Calculated properties

When orthorhombic LaInS$_3$ (space group Pnma, No. 62) is calculated with DFT-r2SCAN, the highest phonon frequency is 324 cm-1, the highest longitudinal phonon frequency at gamma is 324 cm-1, the mean phonon frequency is 176 cm-1, the Debye temperature of the mean phonon frequency is 338 K, the widest phonon gap is 0 cm-1 and the zero point energy is 32.8 meV/atom. When monoclinic BaBiCuSe$_3$ (space group P2$_1$/m, No. 11) is calculated with r²SCAN+rVV10, the highest phonon frequency is 192 cm-1, the highest longitudinal phonon frequency at gamma is 192 cm-1, the mean phonon frequency is 105 cm-1, the Debye temperature of the mean phonon frequency is 202 K, the widest phonon gap is 0 cm-1 and the zero point energy is 19.6 meV/atom.